First-principles data

Within r²SCAN+rVV10, ZrCl4 adsorbed on α-quartz SiO2(0001) with 9.7 geminal silanols per nm² (coverage 0.70 per nm², intact) is found to have a surface deformation energy of 0.91 eV, a molecular deformation energy on adsorption of 1.03 eV, an adsorbate-surface interaction energy relative to the deformed fragments of -3.12 eV, a nonlocal dispersion contribution to the adsorption energy of -0.44 eV, a ZPE change on adsorption of 0.03 eV and a maximum adsorbate vibrational wavenumber (harmonic approximation) of 395 cm⁻¹.

An O atom (bonded to 2 In and 2 Zn; 3.93 Å from the defect) at an O vacancy holding two H (charge +2; as one H on metal and a hydroxyl; the missing O was bonded to 1 In, 1 Ga and 2 Zn; nearest metals Ga at 1.9 Å, Zn at 2.0 Å, Zn at 2.2 Å, In at 3.1 Å and Ga at 3.5 Å) in amorphous 1:3:6 indium-gallium-zinc oxide was studied in LAK on r²SCAN geometries (remark: such values missed their lab check; a learned potential made the glass; the sign means little, as η is near 1), where its ¹⁷O quadrupolar coupling constant C_Q equals -1.31 MHz.

The reaction [C5H7O2]* + RuCpEt(CO)2 → [C5H7O2]Ru(C5H5)Et(CO)* + CO (RuCpEt(CO)2 = dicarbonyl(cyclopentadienyl)(ethyl)ruthenium) at a full inhibitor layer of acetylacetone (enol) (bound by Hacac + NH2* → C5H7O2* + NH3; 3.4 per nm²) on amorphous Si3N4 with 4.3 NH2 and 4.3 NH per nm² (1.16 nm² cell, gas at 10 Pa) was studied in transition-state theory on optB88-vdW//r²SCAN+rVV10 (remark: not checked against measurements; an unconfirmed saddle; its edge-sharing tetrahedra may be unusually reactive; one patch of a glass that a learned potential made; the slab has a lower form; with estimated vibrations), where its log10 of the net turnover frequency in s⁻¹ at 150 °C, neglecting competing reactions equals -18.9, its log10 of the net turnover frequency in s⁻¹ at 250 °C, neglecting competing reactions equals -15.8 and its log10 of the net turnover frequency in s⁻¹ at 350 °C, neglecting competing reactions equals -13.7.

One Kr atom in organosilicate glass (SiCOH) with CH2 as a quarter of its bridges (modelled as Si32C16O48H32) (at one cell's lowest site, centred 3.37 Å from the nearest atom of the undisturbed glass, closest contact Kr to H 3.39 Å) was studied in r²SCAN+rVV10 (remark: not checked against measurements; the glass is a bond-switching model), where its E_sol (vs. free gas, < 0 if bound) equals -0.29 eV and its ZPE term in the dissolution energy equals 0.00 eV.

Within HSE, Re on Hf's site in free-standing monolayer 1T-HfS2 (remark: such sites, shapes and spins missed their lab check) is found to have a Re Bader charge, charge state -2 of 0.95 e.

gaseous In(allyl)Me (name: (allyl)(methyl)indium) was studied in binary-encounter-Bethe (BEB) theory on Hartree-Fock orbitals with an ωB97M-V threshold (remark: not checked against measurements), where its total cross section for ionization by electron impact at 8 eV equals 0.268 Å², its total cross section for ionization by electron impact at 10 eV equals 0.995 Å², its total cross section for ionization by electron impact at 12 eV equals 1.87 Å², its total cross section for ionization by electron impact at 15 eV equals 3.40 Å², its total cross section for ionization by electron impact at 20 eV equals 6.59 Å² and its total cross section for ionization by electron impact at 30 eV equals 10.9 Å².

pyrrole adsorbed on TiN(111), with a full layer of O in the places of the next N, and H on one O in three (non-dissociative adsorption, θ = 1.08 nm⁻²) was studied in r²SCAN+rVV10 (remark: an idealized termination), where its net charge of the adsorbed species by Bader partitioning equals 0.03 e and its work function change upon adsorption equals 0.35 eV.

the splitting of surface-bound NH into hydrogen and nitrogen adatoms on the (0001) face of ruthenium already carrying 5.9 NH per square nanometer (slab cell with a surface area of 1.02 nm²) was studied in rev-vdW-DF2 (remark: this method missed its lab check on clean surfaces' barriers), where its energy barrier for the surface reaction from the adsorbed initial state equals 1.23 eV, its reverse barrier referenced to the products adsorbed separately equals 1.36 eV and its change in apparent activation energy relative to the clean surface, both measured from the gas phase equals 0.59 eV.

Within LAK on r²SCAN geometries, a Zn atom (neighbours O at 1.93, 1.98 and 2.01 Å; H at 1.68 Å; nearest metal In at 2.98 Å; 1.68 Å from the defect) at interstitial H (charge -1; as H on metal; nearest metals Zn at 1.7 Å, In at 1.9 Å, Ga at 2.4 Å, Zn at 3.2 Å and In at 3.3 Å) in amorphous 3:1:2 indium-gallium-zinc oxide (remark: such values missed their lab check; a learned potential made the glass; usually not the lowest form at this charge; the sign means little, as η is near 1) is found to have a nuclear quadrupole coupling constant C_Q of ⁶⁷Zn of -15.1 MHz and a η (EFG) of 0.92.

A Zn atom (bonded to 5 O; 3.95 Å from the defect) at an O vacancy (charge 0; the missing O was bonded to 1 Ga and 3 Zn; nearest metals Zn at 1.5 Å, Ga at 1.7 Å, Zn at 1.8 Å, Zn at 2.5 Å and Ga at 3.3 Å) in amorphous gallium zinc oxide with an atomic Ga:Zn ratio of 1:1 was studied in HSE06 on r²SCAN geometries (remark: such values missed their lab check; a learned potential made the glass), where its nuclear quadrupole coupling constant C_Q of ⁶⁷Zn equals -10.3 MHz.

Within r²SCAN+rVV10, an unsupported MgO(100) film (NaCl structure, Fm-3m, 8 cation layers) (-2% in-plane biaxial strain, unpassivated) (remark: not checked against measurements; the k-mesh can miss a band edge) is found to have a mean electron affinity χ of the two faces, referenced to the bulk conduction band minimum of -0.60 eV.

Within r²SCAN+rVV10, the reaction SiCl2(g) + H* → SiHCl2* (insertion in a surface bond) at a surface Si atom on Si(001)-(2×1):H with a single P atom directly beneath the reaction site (in-plane supercell area 2.36 nm²) (remark: not checked against measurements; a barrierless path may exist; its electronic state is in doubt; other bonds change too) is found to have a reaction barrier referenced to the starting point of the path of 0.55 eV, an ETS − E(separated reactants) of -0.53 eV and a reverse activation energy of 1.47 eV.